First-principles data

We ran rev-vdW-DF2 on a bilayer of boron phosphide on WSSe (S-W-Se from the bottom) sliding from AbA Bc to AbA Ca stacking (sites lettered from the bottom, anions in capitals, strained to a common lattice) (remark: not checked against measurements; only one of the two stackings is stable, so it can't switch) and found that its change in the electrostatic potential step (top vacuum minus bottom vacuum) is 41.8 mV and its switchable 2D polarisation (half the magnitude of the change in vertical dipole per unit area) is 0.185 pC/m. We ran DFT-LDA on a SnSSe (Se-Sn-S from the bottom) on PtSe₂ bilayer sliding from AbC AcB to AbC BaC stacking (stacking order: bottom → top, anions: uppercase, in-plane lattices: strained to match) (remark: not checked against measurements; rough, as the gap is nearly or fully closed) and found that its change in the electrostatic potential step (top vacuum minus bottom vacuum) is -290.7 mV, its switchable 2D polarisation (half the magnitude of the change in vertical dipole per unit area) is 1.287 pC/m, its energy barrier to interlayer sliding away from AbC BaC stacking is 20.83 meV per unit cell, its sliding barrier per area out of AbC BaC stacking is 1.770 meV/Å², its energy barrier to interlayer sliding away from AbC AcB stacking is 19.50 meV per unit cell and its max. interlayer shear stress τ_max leaving AbC BaC stacking order is 357 MPa. When an antiparallel bilayer of Bi2SeTe2 sliding from AbCaB CbAcB to AbCaB AcBaC stacking (bottom-up stacking notation, uppercase anions) is calculated with HSE06-D3(BJ) on r2SCAN+rVV10 geometries (remark: not checked against measurements), the change in the electrostatic potential step (top vacuum minus bottom vacuum) is -73.0 mV and the switchable 2D polarisation (half the magnitude of the change in vertical dipole per unit area) is 0.323 pC/m. When a bilayer of GaSe-type GaInS2 (S-In-Ga-S from the bottom) on SnSe2 sliding from AbC AccA to AbC BaaB stacking (stacking order: bottom → top, anions: uppercase, in-plane lattices: strained to match) is calculated with HSE06-D3(BJ) on r2SCAN+rVV10 geometries (remark: not checked against measurements), the change in the electrostatic potential step (top vacuum minus bottom vacuum) is -15.7 mV and the switchable 2D polarisation (half the magnitude of the change in vertical dipole per unit area) is 0.070 pC/m. When an antiparallel bilayer of H-WTe2 on ZrS2 sliding from AbC AcA to AbC BaB stacking (stacking order: bottom → top, anions: uppercase, in-plane lattices: strained to match) is calculated with r2SCAN+rVV10 (remark: not checked against measurements; rough, as the gap is nearly or fully closed), the change in the electrostatic potential step (top vacuum minus bottom vacuum) is -1.4 mV, the switchable 2D polarisation (half the magnitude of the change in vertical dipole per unit area) is 0.006 pC/m, the interlayer binding energy (in AbC AcA stacking) is 20.56 meV/Å², the sliding barrier (out of AbC AcA stacking) is 31.79 meV per unit cell, the sliding barrier per area (out of AbC AcA stacking) is 2.827 meV/Å² and the energy barrier to interlayer sliding away from AbC BaB stacking is 3.10 meV per unit cell. When an antiparallel ZnCl₂ bilayer (CdI₂ structure type) for the AbC AcB-to-AbC BaC sliding transition (bottom-up stacking notation, uppercase anions) is calculated with HSE06-D3(BJ) on r2SCAN+rVV10 geometries (remark: not checked against measurements), the change in the electrostatic potential step (top vacuum minus bottom vacuum) is 5.2 mV and the switchable 2D polarisation (half the magnitude of the change in vertical dipole per unit area) is 0.023 pC/m. When a bilayer of GaSe-type Ga2SSe (Se-Ga-Ga-S from the bottom) on HfS2 sliding from AbC AccA to AbC BaaB stacking (stacking order: bottom → top, anions: uppercase, in-plane lattices: strained to match) is calculated with HSE06-D3(BJ) on r2SCAN+rVV10 geometries (remark: not checked against measurements), the change in the electrostatic potential step (top vacuum minus bottom vacuum) is -43.4 mV and the switchable 2D polarisation (half the magnitude of the change in vertical dipole per unit area) is 0.192 pC/m. We ran HSE06-D3(BJ) on r2SCAN+rVV10 geometries on a parallel GaS bilayer along the AbbA BccB → AbbA CaaC sliding path (out-of-plane pressure of 2 GPa, stacking labeled bottom to top, anions in uppercase) (remark: not checked against measurements) and found that its change in the electrostatic potential step (top vacuum minus bottom vacuum) is 30.5 mV and its switchable 2D polarisation (half the magnitude of the change in vertical dipole per unit area) is 0.135 pC/m.